Ba2Ru2AsPF2 in Imma
functional: DFT-PBEsol
energy of mixing from BaRuPF and BaRuAsF in the P4/nmm structure: -0.880 meV/atom